When O interstitial at the asymmetric Σ75 (3 -4 0)/(2 -11 10) grain boundary in fcc Cu (misorientation 52.2°) (site ranked 50 of 96 by stability with a machine-learned interatomic potential (1 = most stable), 1.04 solute atoms/nm²) is calculated with RPBE (remark: not checked against measurements), the segregation energy relative to the most stable bulk Cu site (negative = bound) is -0.70 eV.